Computed values

DFT-PBEsol predicts that InSc2YN (P4/mmm) has a volume per atom of 18.7 Å³ per atom. DFT (LDA) predicts that HfZnO3 (R-3) has a volume per atom of 11.0 Å³ per atom. DFT-PBEsol predicts that Ca2BaNP (P4/mmm) has a volume per atom of 24.0 Å³ per atom. r2SCAN+rVV10 gives Sn2SeTe (Pmn21) a volume per atom of 30.0 Å³ per atom. DFT-HSE06 predicts that Zn5Cd3S4Se4 (P3m1) (at 2 GPa) has a volume per atom of 22.9 Å³ per atom. SG4 predicts that Li3NiBa2Si2 (P3m1) has a volume per atom of 21.7 Å³ per atom. DFT-PBEsol gives tetragonal scheelite NbLuO4 a volume per atom of 11.7 Å³ per atom. SevenNet-l3i5 (machine-learned potential) predicts that Ni3MnSe2S2 (Cmm2) has a volume per atom of 17.6 Å³ per atom. DFT-r2SCAN gives CoLaBa2O6 (Fm-3m) (+2% equibiaxial strain in (001)) a volume per atom of 15.1 Å³ per atom. PET-OMat-S (machine-learned potential) predicts that Ga3AlAsSb3 (P3m1) (+1% equibiaxial strain in (0001)) has a volume per atom of 29.0 Å³ per atom. DFT-PBEsol gives CdAuBaGe2 (I-4m2) a volume per atom of 22.9 Å³ per atom. MACE-MPA-0 (machine-learned potential) predicts that AlAuO2 (R3m) (remark: doubtful: it relaxed to a cell whose proportions differ from the given one's by over 8%) has a volume per atom of 13.6 Å³ per atom. PET-OMAD-S+D3(BJ) (machine-learned potential) predicts that TiLi2Br6 (P-31m) has a volume per atom of 22.9 Å³ per atom. HSE12s predicts that Ba2PdLi3Ga4 (P-4m2) has a volume per atom of 23.7 Å³ per atom. DFT-r2SCAN gives Ag9Cu (C2/m) (at 16 GPa) a volume per atom of 15.0 Å³ per atom. rev-vdW-DF2 gives ordered In0.5Al0.5S (I-42d) a volume per atom of 24.4 Å³ per atom.